When the surface reaction CH3CH2OH* → CH2CH2OH* + H* over Rh(111) in the presence of 1.9 adsorbed acac groups per nm² (1.57 nm² cell, acac: acetylacetonate) is calculated with optB88-vdW//rev-vdW-DF2 (remark: the same calculation in rev-vdW-DF2 missed its lab check on clean surfaces' barriers; the clean surface's cell may differ in width), the change in transition-state energy from the clean surface, with both energies relative to the gas is -0.11 eV.

We ran PBEsol ΔSCF on r²SCAN+rVV10 geometries on a C atom (in C4H10Al; bonded to 2 H, C and Al, and to Al of the surface) of reacted AlEt3 (split into C4H10Al (on Al and N) and C2H5 (on Al)) on clean AlN(10-10) surface (1.08 nm⁻² coverage) (remark: its lab check passed, but had no case like this; other products may be lower) and found that its BE(C 1s) relative to E_vac of the surface prior to adsorption (single-line experimental calibration) is 289.29 eV.

We ran transition-state theory on rev-vdW-DF2//r²SCAN+rVV10 on the reaction N-H* + As(NMe2)3 → N-As(NMe2)2* + HNMe2 (first ligand exchange) on β-Si3N4(0001) functionalized with 6.0 NH2 and 6.0 NH per square nanometer (simulation cell of area 1.50 nm²) (remark: r2SCAN+rVV10 missed its lab check on barriers) and found that its base-10 logarithm of the forward reaction rate constant (s⁻¹) from the adsorbed complex at 100 °C is -2.7, its base-10 logarithm of the forward reaction rate constant (s⁻¹) from the adsorbed complex at 200 °C is 0.5, its base-10 logarithm of the forward reaction rate constant (s⁻¹) from the adsorbed complex at 300 °C is 2.6 and its base-10 logarithm of the forward reaction rate constant (s⁻¹) from the adsorbed complex at 400 °C is 4.0.

When the band of the rock of CH3 bonded to Si (mixed with the antisymmetric Si-C stretch of CH3 bonded to Si; Si-C stretch of CH3 bonded to Si; the 3rd highest in wavenumber of 3 such; 2 modes per cell) at the reacting site after the step O-H* + SiMe3(NMe2) → O-SiMe3* + HNMe2 on (0001)-oriented SiC (4H polytype) with one OH bonded to each uppermost silicon atom (simulation cell of 1.0 nm²) is calculated with rev-vdW-DF2 (remark: an idealized termination; the product may have lower forms), the intensity-weighted harmonic frequency ΣI_iω_i/ΣI_i is 655 cm-1.

We ran RPBE ΔSCF on r²SCAN+rVV10 geometries on a surface Ta atom (bonded to 10 Ta, and to 2 Cl of the adsorbate; 0.1 Å above the adsorbate-free surface's top heavy atom) beside the adsorbed product of the step HfCl4 → HfCl3* + Cl* on bare Ta(110) (coverage 0.81 per nm²) (remark: its lab check passed, but had no case like this; the product may have lower forms) and found that its Ta 4f7/2 binding energy (referenced to the Fermi level, calibrated to one measured line) is 22.26 eV and its Ta 4f7/2 chemical shift referenced to the substrate's own Ta 4f7/2 line is 0.69 eV.

When the gas-phase addition Mo((CH3)3CN)2Cl2 + HI → Mo((CH3)3CNH)((CH3)3CN)Cl2I is calculated with ωB97M-V//ωB97X-D3(BJ), the κ_Eckart (highest TS, 100 °C) is 1.4, the κ_Eckart (highest TS, 200 °C) is 1.2, the κ_Eckart (highest TS, 300 °C) is 1.2 and the κ_Eckart (highest TS, 400 °C) is 1.1.

We ran rev-vdW-DF2//r²SCAN+rVV10 on the reaction Mg(dmae)* + Cl* + Hdmae(g) → Mg(dmae)2* + HCl(g) (dmae = 2-dimethylaminoethoxide) at a top Mg atom (originally bonded to 5 Cl) on MgCl2(10-14) slab (cell area 1.56 nm²) (remark: not checked against measurements) and found that its ΔE_uptake of the ligand is -0.39 eV.

When the N–N complex (N_O–N_O) in rhombohedral perovskite LaAlO3 (most stable geometry for each charge state) is calculated with HSE06 (remark: rough, as the host's stress is far from linear; the supercell may bias an open shell's anisotropy; not checked against measurements), the minimum principal component of the elastic dipole tensor, charge state +3, Fermi level at the valence band maximum (positive for expansion) is 16.0 eV, the middle eigenvalue of the elastic dipole tensor, charge state +3, E_F at the valence band maximum (positive for lattice expansion) is 19.2 eV and the maximum principal elastic dipole, charge +3, E_F − E_VBM = 0 (positive for expansion) is 21.1 eV.

When the reaction MoCl5 → MoCl4* + Cl* (dissociative adsorption) on unpassivated Ni(111) surface (surface supercell of 0.83 nm²) is calculated with rev-vdW-DF2//r²SCAN+rVV10 (remark: r2SCAN+rVV10 missed its lab check on barriers), the barrier height referenced to the adsorbed state is 0.12 eV, the apparent activation energy (TS relative to the separated reactants) is -3.62 eV and the reverse barrier height E_b,rev is 0.19 eV.

When Au diffusing by the vacancy mechanism in RuTi (Pm-3m, No. 221) (on the Ru sublattice, in a pair with one Ru vacancy) is calculated with PBEsol on r²SCAN geometries (remark: the same calculation in r2SCAN missed its lab check; an upper bound), the extrinsic diffusion activation energy (fixed vacancy concentration) is 3.79 eV.

When an O atom (bonded to 2 Ga and 1 Zn; 2.90 Å from the defect) at an O vacancy holding two H (charge 0; as two H on metals; the missing O was bonded to 1 In, 1 Ga and 1 Zn; nearest metals Ga at 1.7 Å, Zn at 2.1 Å, In at 2.3 Å, Ga at 3.3 Å and Ga at 3.7 Å) in non-crystalline In–Ga–Zn oxide with [In]:[Ga]:[Zn] = 1:4:1 is calculated with HSE06 on r²SCAN geometries (remark: such values missed their lab check; a learned potential made the glass), the C_Q(¹⁷O) is 6.51 MHz.

We ran optB88-vdW//rev-vdW-DF2 on Ni(CH2CHCH2)(CH2CHCH)* dissociation to Ni(CH2CHCH2)* + CH2CHCH* on Ni2Al3(10-11)-Al (remark: this method puts whole depositions too far uphill) and found that its energy of reaction with all species adsorbed separately is -0.07 eV.

We ran rev-vdW-DF2 on the band of the rock of CH3 bonded to Si (mixed with the antisymmetric Si-C stretch of CH3 bonded to Si; the 2nd highest in wavenumber of 3 such; 2 modes per cell) at the reacting site before the step O-SiMe3* + ZrCp(NMe2)3 → O-Zr(C5H5)(NMe2)2* + SiMe3(NMe2) (earlier: SiMe3(NMe2) binds at O-H and loses NMe2 as HNMe2) on Q³ α-cristobalite SiO2(101) surface (4.9 SiOH nm⁻²) (simulation cell of 1.6 nm²) (remark: such values missed their lab check in r2SCAN+rVV10) and found that its intensity-weighted harmonic frequency ΣI_iω_i/ΣI_i is 747 cm-1.

We ran optB88-vdW//rev-vdW-DF2 on the surface step Ru(acac)2(CO)2* → Ru(acac)2(CO)* + CO* on a slab of Ru(10-15) carrying 8.9 preadsorbed H atoms per nm² (1.69 nm² cell, acac: acetylacetonate) (remark: the same calculation in rev-vdW-DF2 missed its lab check on clean surfaces' barriers) and found that its reaction barrier measured from the adsorbed reactant is 0.05 eV.

We ran harmonic transition-state theory on RPBE//rev-vdW-DF2 on the reaction chd* → cyclo[CH2CHCHCHCHCH]* + H* on Ir(111) precovered with 1.9 (EtCp) per nm² (1.61 nm² cell, chd: 1,3-cyclohexadiene) (remark: may be too fast, as any rise to the separated fragments isn't counted) and found that its log10(k_1/s⁻¹), forward step, T = 200 °C is 7.5, its log10(k_1/s⁻¹), forward step, T = 300 °C is 8.4 and its log10(k_1/s⁻¹), forward step, T = 400 °C is 9.1.

When Si on In's site next to a vacancy of P in zinc-blende InP (F-43m) (charge +1, spin 1/2, about Cs symmetry, nucleus: Si with 3 P at 2.28 Å, part of the defect and with the most spin) is calculated with r²SCAN on HSE06 geometries, the ∫(ρ↑ − ρ↓) dV over the atom's Voronoi cell is 0.515 electrons.

We ran r²SCAN+rVV10 with HSE06 band edges on a Sr-for-Al substitution (Sr_Al) in GaAlSb2 (P-4m2, No. 115) (ordered alloy) (remark: spin-orbit coupling matters here, and is left out; this method missed its lab check) and found that its transition level ε(0/-1) measured from the VBM is 0.11 eV and its transition level ε(0/-1) measured down from the CBM is 0.99 eV.

We ran HISS on the oxygen vacancy with an added fluorine atom near the interface of amorphous Al2O3 deposited on monolayer WSe2 (z = 1.7 Å into amorphous Al2O3, with z = 0 at interface 1) (remark: one site in one model; shallow levels aren't counted; includes a wider rearrangement of the stack) and found that its thermodynamically stable charge state for a Fermi energy at the VBM of single-layer WSe2 is 1 e and its lowest-energy charge state when the Fermi level is at the conduction band edge of the WSe2 monolayer is -1 e.

When the H–Mg complex (H_i–Mg_Hf) in HfZrO4 (Pc, No. 7) (overall spin moment 1 μB when the defect charge is 0, 0 μB when it is -1, metastable arrangement when it is 0) is calculated with HSE06 (remark: one charge is never the lowest (negative U); the host also self-traps holes; from an extrapolated curve; such barriers missed their lab check, and real ones can be far lower), the hole capture barrier E_b (classical, CCD, initial charge state q = -1) is 0.09 eV and the Marcus barrier height for hole trapping at the defect with charge -1 is 0.12 eV.

When a Zn atom (neighbours O at 1.88, 1.89 and 1.93 Å; nearest metal Ga at 3.07 Å; 2.64 Å from the defect) at an O vacancy (charge +2; the missing O was bonded to 1 In, 1 Ga and 1 Zn; nearest metals Ga at 2.4 Å, In at 2.5 Å, Zn at 2.6 Å, Ga at 2.8 Å and Zn at 3.3 Å) in low-density non-crystalline InGaZnO4 (mass density 5.24 g/cm³) is calculated with LAK ΔSCF on r²SCAN geometries (remark: not checked against measurements; a learned potential made the glass; without the cell's charged background, about 0.2 eV higher per unit of positive charge), the Zn 2p XPS binding energy shift vs. the mean over Zn atoms in the defect-free film is 0.87 eV.

When the gas-phase ion-pair formation e⁻ + WCl5(NMe3) → WCl4(NMe3)⁺ + Cl⁻ + e⁻ is calculated with ωB97M-V//ωB97X-D3(BJ) (remark: not checked against measurements), the thermochemical onset at 0 K is 6.35 eV.

We ran HSE06 on r²SCAN+rVV10 geometries on Er-doped antipolar orthorhombic Pbca HfO2 with 6.25% Er on the cation sites and 1.56% charge-compensating O vacancies on the O sites (Hf30Er2O63 SQS supercell, one configuration, matched to the polar phase's (001) plane at +2% biaxial strain, own lowest-energy orientation) (remark: not checked against measurements) and found that its energy above the polar Pca2_1 film is -13.2 meV per formula unit.

We ran PBEsol on the band of the antisymmetric Mo-N stretch of N bonded to C and three Mo (the higher in wavenumber of 2 such; one mode per cell) at the reacting site after the step NMe2* → NMe* + CH3* (earlier: NMe2 is adsorbed alone) on uncovered (110) face of molybdenum (simulation cell of 1.1 nm²) (remark: such values missed their lab check in r2SCAN+rVV10; the product may have lower forms) and found that its wave number (harmonic) is 398 cm-1.

We ran HSE06 ΔSCF on r²SCAN+rVV10 geometries on a C atom (in C3H7Cl2Si; bonded to 2 H and 2 C) of reacted Si(nPr)Cl3 (split into C3H7Cl2Si (on Cu and O) and Cl (on Cu)) on clean Cu2O(111) surface (0.81 nm⁻² coverage) (remark: not checked against measurements; another termination may be more stable; the surface is metastable, as it has a lower form; includes a rearrangement of the slab; other products may be lower) and found that its core-level C 1s binding-energy shift (relative to C bonded to 2 H and 2 C in gaseous Si(nPr)Cl3) is -0.58 eV.

When an Al atom (bonded to 4 O at 1.70 to 1.79 Å; bonded to the added O; 2.8 Å into the amorphous Al2O3 from the electrode's outer plane) at interstitial O (1.7 Å into the amorphous Al2O3 from the electrode's outer plane) in a stack of amorphous Al2O3 layer between (001)-oriented TiN electrodes with an additional 5.2 oxygen atoms per square nanometre is calculated with r²SCAN ΔSCF (remark: atoms' shifts narrowly missed their lab check; one small model of the interface; the stack has a lower, rebuilt form; includes a wider rearrangement of the stack; atoms move off their sites; the shift's zero is unsure by a few tenths of an eV; the frozen core made Al's shifts 12% off in test molecules), the shift in the aluminum 2p core-electron binding energy from its mean between 3 and 5.5 Å from the metal in defect-free amorphous Al2O3 is -1.04 eV.

When Hf diffusing by the vacancy mechanism in IrO2 (P42/mnm, No. 136) (on the Ir sublattice, in a pair with one Ir vacancy) is calculated with RPBE on r²SCAN geometries (remark: not checked against measurements; a structure wasn't relaxed in its final electronic state), the solute–vacancy binding enthalpy at 0 K (positive when the pair is bound) is 0.07 eV.

We ran r²SCAN+rVV10 on InMe3 adsorbed on bare tetragonal W2N(001), of the β-Mo2N type (coverage 0.68 per nm², reacted: split into InCH3 (on W) and 2 × CH3 (on W), 2 In-C bonds opened) (remark: the surface is metastable, as it has a lower form) and found that its non-local dispersion part of the adsorption energy is -0.64 eV.

When Cd migration by the vacancy mechanism in TiTaN2 (I41/amd) (an ordered alloy, on N's site, paired with a vacancy of N) is calculated with r2SCAN (remark: not checked against measurements), the solute–vacancy binding enthalpy at 0 K (positive when the pair is bound) is 0.36 eV.

We ran HSE06 on r²SCAN geometries on an In atom (bonded to 6 O at 2.09 to 2.24 Å) in non-crystalline In–Ga–Zn oxide with [In]:[Ga]:[Zn] = 4:1:1 (defect-free, melt-quenched sample 6) (remark: such values missed their lab check, which had only other elements; a learned potential made the glass) and found that its quadrupole coupling constant C_Q of ¹¹⁵In is 77 MHz.

When InSb (F-43m) with Ge replacing 6.25% of the Sb atoms (9.0×10²⁰ cm⁻³) (periodic doping, neutral charge state, lattice vectors held at pristine r2SCAN+rVV10 values, SOC off) is calculated with TASK on r²SCAN geometries (remark: not checked against measurements), the hole–dopant coupling strength (RMS matrix element × cell volume, Δk = 0.68 Å⁻¹, 0.27 eV from the VBM) is 61 eV Å³.

When hydrogen interstitial defect in a-In-Hf-O, In/Hf = 5/1 (S4 (155-atom structural model)) is calculated with HISS + transition-state theory with r²SCAN prefactors (remark: a learned potential made the glass; the activation energy is too high, to judge by measurements on In-Ga-Zn oxides), the E_a of defect diffusion in charge state +1, 100–400 °C is 1.46 eV and the log10 of the Arrhenius prefactor of the diffusivity in cm²/s for charge +1 between 100 and 400 °C is -0.8.

When Cu_Ga with added H near the a-SiO2/a-InGaZnO4 interface (z = 2.8 Å into amorphous InGaZnO4, with z = 0 at interface 1) is calculated with HSE06 (remark: one site in one model; a metastable level; the glass itself may hold the carrier; not checked against measurements), the thermodynamic charge-state transition energy (+1/0) measured from the valence band top of amorphous InGaZnO4 is 0.71 eV.